DFT results

gas-phase reaction HfI4 + cyclo[OSiH2OSiH2OSiH2] → Hf(OSiH2OSiH2OSiH2I)I3, second reactant: a molecular model of a siloxane ring of three Si; surface modeled: silica; ωB97M-V//ωB97X-D3(BJ) (remark: not checked against measurements); enthalpy of activation at 298 K (singlet pathway, from separated reactants): 53.4 kJ/mol
gas-phase reaction Al(CH3CH(CH2)CH3)2(hfac) → Al(CH3CH(CH2)CH3)(hfac)(CH3) + CH3CHCH2, hfac: hexafluoroacetylacetonate; ωB97M(2)//PBE0-D3(BJ) (remark: the same calculation in ωB97M-V missed its lab check on main-group barriers); activation enthalpy at 298 K (one step): 232.1 kJ/mol
gas-phase reaction Al(N(CH3)2)2(Me-amd) → AlH(N(CH3)2)(Me-amd) + CH3NCH2, Me-amd: N,N'-dimethylacetamidinate; r²SCAN-D4//PBE0-D3(BJ) (remark: the same calculation in ωB97M-V missed its lab check on main-group barriers); activation enthalpy at 298 K (one step): 194.7 kJ/mol
gas-phase reaction GeH3(NEt2) → GeH4 + EtN=CHMe; CCSD(T)//PBE0-D3(BJ) (remark: not checked against measurements); enthalpy of activation at 298 K (one step): 316.8 kJ/mol
the gas-phase reaction TiCp(NMe2)3 + H2O → Ti(NMe2)3(OH) + CpH; ωB97M(2)//PBE0-D3(BJ) (remark: not checked against measurements; the barrier from the reactants' complex may be much higher); enthalpy of activation at 298 K (one step, relative to separated reactants): 99.0 kJ/mol
gas-phase reaction Zn(N(CH3)2)(C2H5) → ZnH(C2H5) + CH3NCH2; r²SCAN+rVV10//PBE0-D3(BJ) (remark: the same calculation in ωB97M-V missed its lab check on main-group barriers); activation enthalpy at 298 K (one step): 155.3 kJ/mol
gas-phase reaction AlH(CH3)Cl → Al(CH2)Cl + H2; optB88-vdW//PBE0-D3(BJ) (remark: the same calculation in ωB97M-V missed its lab check on main-group barriers); activation enthalpy at 298 K (one step): 280.5 kJ/mol
gas-phase ligand exchange Ir(acac)(CO)2 + Al(CH3)3 → Ir(CH3)(CO)2 + Al(acac)(CH3)2, acac: acetylacetonate; r²SCAN-D4//ωB97X-D3(BJ) (remark: not checked against measurements); enthalpy of activation at 298 K (singlet pathway, from separated reactants): -10.7 kJ/mol